First-principles data

## diffusion of the interstitial C along the coincidence interface of tetragonal MoSi2(110) with N-terminated wurtzite AlN(000-1), matched at 4:9 surface cells, rotated by 0.1°, AlN strained by -2.8% and -3.1%
RPBE results
remark: the same calculation in r2SCAN missed its lab check; an idealized interface
energy of the defect at the boundary minus that of the same defect in bulk MoSi$_{2}$: -3.15 eV

## diffusion of the pair of substitutional Cl and a vacancy on Si sites along the (103)[010] symmetric tilt grain boundary in C11b MoSi2
DFT (PBEsol) results
remark: not checked against measurements
energy of the defect at the boundary minus that of the same defect in bulk MoSi$_{2}$: -1.49 eV

## diffusion of the pair of substitutional Sb and a vacancy on Si sites along the coincidence interface of tetragonal MoSi2(110) with Si-terminated 3C-SiC(111), lattices matched 4:9 by surface cells, in-plane rotation 0.1°, SiC lattice strained to fit by -2% and -2.3%
r2SCAN meta-GGA results
remark: this method missed its lab check; an idealized interface
energy of the defect at the boundary minus that of the same defect in bulk MoSi$_{2}$: -1.22 eV